tetragonal Fe4Al3 (I4/mmm, No. 139), (101) surface, 8.7 Å film; DFT (r2SCAN); work function: 3.97 eV
Sn2S3, P-on-S substitution (2-fold site) in a sheet, 1 in 18; DFT (r2SCAN); work function: 5.34 eV
rhombohedral Hf2TiTe6 (R-3, No. 148), sheet, 1 layer; DFT (PBEsol) (remark: doubtful); work function: 4.77 eV
orthorhombic SrRh2Ga2 (Fddd, No. 70), (010) surface, 5.2 Å film; GAM; work function: 3.83 eV
tetragonal Sr3Ti2O6 (I4/mmm, No. 139), (101) surface, 11.5 Å film; DFT (PBEsol); work function: 1.82 eV
LaNiIn (P-62m), (10-10) surface, 6.4 Å film; DFT (PBEsol); work function: 2.71 eV
Ta4Co5, (100) film, about 12 Å thick ({110} on the underlying cubic axes), with Rh for the outermost Co; DFT (PBEsol); work function: 4.33 eV
cubic YbHg (Pm-3m, No. 221), (110) surface, 15.6 Å film; DFT (r2SCAN); work function: 3.33 eV
ScAuIn, (11-20) film, about 9 Å thick, with Mg for the outermost In; DFT (r2SCAN); work function: 4.18 eV
WGeAs (C2/m), (010) surface, 9.8 Å film; DFT (r2SCAN); work function: 4.91 eV
SrCa2Al, (110) film, about 8 Å thick (on the ordered crystal's own axes), with La for the outermost Ca; rMS-RPBEl; work function: 2.74 eV
hexagonal Ta4GaGeC2 (P-6m2, No. 187), (11-20) surface, 6.3 Å film; DFT (PBEsol); work function: 4.04 eV
SrRhAs (P213), (001) surface, 9.7 Å film; DFT (LDA); work function: 3.65 eV
tetragonal HfCo2Al5 (I4/mmm, No. 139), (100) surface, 5.9 Å film; DFT (r2SCAN); work function: 4.48 eV
Ca6ZnAl (I4/mmm), (100) surface, 7.9 Å film; WC; work function: 2.01 eV
NiAsS (Pca21), (100) surface, 8.4 Å film; DFT (r2SCAN); work function: 5.02 eV